Computed values

Mg on Zr's site next to Mg on Zr's site in monoclinic ZrO2 (P21/c) (charge -2, atom: Mg with 6 O at 2.06 to 2.34 Å, part of the defect) was studied in HSE06 ΔSCF on r2SCAN geometries (remark: such values missed their lab check, which had only other elements; the frozen core may make Mg's shifts 10 to 20% too large), where its ΔE<sub>B</sub>(Mg 2p) relative to Mg_Zr (q = -2) equals 0.10 eV.
The (Na<sub>Mg</sub>–V<sub>O</sub>) defect complex in magnesium oxide (charge -1, atom: Mg with 5 O at 2.12 Å, 2.1 Å from the defect) was studied in PBEsol ΔSCF on r2SCAN geometries (remark: such values missed their lab check, which had only other elements; the frozen core may make Mg's shifts 10 to 20% too large), where its Mg 2p XPS chemical shift relative to the defect-free host equals -0.74 eV.
Within PBEsol ΔSCF on r2SCAN geometries, the (Ga<sub>Si</sub>–Mg<sub>Si</sub>) defect complex in α-quartz silica (P3<sub>2</sub>21) (charge -1, atom: Mg with 4 O at 1.81 to 2.02 Å, part of the defect) (remark: such values missed their lab check, which had only other elements; the frozen core may make Mg's shifts 10 to 20% too large) is found to have a ΔE<sub>B</sub>(Mg 2p) relative to Mg_Si (q = -2) of 2.81 eV.
The (Mg<sub>Hf</sub>–Ti<sub>Hf</sub>) defect complex in monoclinic hafnia (charge 0, atom: Mg with 7 O at 2.03 to 2.40 Å, part of the defect) was studied in PBEsol ΔSCF on r2SCAN geometries (remark: such values missed their lab check, which had only other elements; the frozen core may make Mg's shifts 10 to 20% too large), where its ΔE<sub>B</sub>(Mg 2p) relative to Mg_Hf (q = -2) equals 0.54 eV.
Within r2SCAN ΔSCF, the (Mg<sub>B</sub>–N<sub>B</sub>) defect complex in hexagonal boron nitride (at the measured lattice, charge +1, atom: Mg with 4 N at 1.88 to 2.16 Å, part of the defect) (remark: such values missed their lab check, which had only other elements; the frozen core may make Mg's shifts 10 to 20% too large) is found to have a ΔE<sub>B</sub>(Mg 2p) relative to Mg_B (q = -1) of 2.66 eV, an initial-state contribution to the Mg 2p core-level shift relative to substitutional Mg on the B site in charge state -1 of 2.64 eV and a final-state relaxation contribution to the Mg 2p BE shift (reference: Mg on the B sublattice at charge -1) of 0.02 eV.
The (Mg<sub>Sc</sub>–Mg<sub>Sc</sub>) defect complex in cubic scandia (charge 0, on the Sc site with 6 O at 2.08 to 2.16 Å and the Sc site with 6 O at 2.12 Å, atom: Mg with 6 O at 2.07 to 2.34 Å, part of the defect) was studied in r2SCAN ΔSCF (remark: such values missed their lab check, which had only other elements; the frozen core may make Mg's shifts 10 to 20% too large), where its ΔE<sub>B</sub>(Mg 2p) relative to Mg_Sc (q = -1) equals 0.33 eV, its initial-state contribution to the Mg 2p core-level shift relative to substitutional Mg on the Sc site in charge state -1 equals 0.33 eV and its final-state relaxation contribution to the Mg 2p BE shift (reference: Mg on the Sc sublattice at charge -1) equals 0.00 eV.
Within PBEsol ΔSCF on r2SCAN geometries, Mg on Si's site next to Si on N's site in beta-Si3N4 (P63/m) (charge +3, on the N site with 3 Si at 1.73 to 1.74 Å, atom: Mg with 6 N at 2.24 to 2.82 Å and 2 Si at 2.89 Å, part of the defect) (remark: such values missed their lab check, which had only other elements; the frozen core may make Mg's shifts 10 to 20% too large) is found to have a ΔE<sub>B</sub>(Mg 2p) relative to Mg_Si (q = -2) of 6.85 eV.